First-principles data

Task: estimate the MACE-MPA-0 (machine-learned potential) result for Ta2Ti3C2N3 in P3m1.
Answer: C44 18.30 GPa and Hill-averaged Poisson ratio 0.371

Task: estimate the PET-OMat-S (machine-learned potential) result for Fe2PtAl3 in P4/mmm.
Answer: C44 113.2 GPa and Hill-averaged Poisson ratio 0.282

Task: estimate the PET-OMat-S (machine-learned potential) result for Sc4MnPd2Zn in R-3m.
Answer: C44 32.06 GPa, Hill-averaged Poisson ratio 0.329, longitudinal sound velocity vl (polycrystalline) 4.695 km s⁻¹, S-wave velocity of the polycrystalline material 2.372 km s⁻¹ and Debye temperature from elastic constants 303.9 K

Q: What does EAM (force field) give for PtPd2Cu in P4/mmm?
A: The C44 is 88.21 GPa, the Hill-averaged Poisson ratio is 0.368, the longitudinal sound velocity vl (polycrystalline) is 4.595 km s⁻¹, the S-wave velocity of the polycrystalline material is 2.101 km s⁻¹ and the Debye temperature from elastic constants is 293.4 K.

Q: What does PET-OMat-S (machine-learned potential) give for V2WCr2 in R-3m?
A: The C44 is 87.17 GPa, the Hill-averaged Poisson ratio is 0.355, the longitudinal sound velocity vl (polycrystalline) is 5.688 km s⁻¹, the S-wave velocity of the polycrystalline material is 2.697 km s⁻¹ and the Debye temperature from elastic constants is 382.1 K.

Task: estimate the PET-OMat-S (machine-learned potential) result for Hf3VRh4 in I4/mmm.
Answer: C44 54.87 GPa, Hill-averaged Poisson ratio 0.385, longitudinal sound velocity vl (polycrystalline) 4.402 km s⁻¹, S-wave velocity of the polycrystalline material 1.906 km s⁻¹ and Debye temperature from elastic constants 251.3 K

Q: What does PET-OMat-S (machine-learned potential) give for SrPdBr6 in R-3?
A: The C44 is 9.12 GPa, the Hill-averaged Poisson ratio is 0.350, the longitudinal sound velocity vl (polycrystalline) is 2.442 km s⁻¹, the S-wave velocity of the polycrystalline material is 1.173 km s⁻¹ and the Debye temperature from elastic constants is 123.9 K.

Task: estimate the PET-OMat-S (machine-learned potential) result for CuAuBiSn2 in P3m1.
Answer: C44 20.45 GPa, Hill-averaged Poisson ratio 0.394, longitudinal sound velocity vl (polycrystalline) 2.737 km s⁻¹, S-wave velocity of the polycrystalline material 1.147 km s⁻¹ and Debye temperature from elastic constants 132.9 K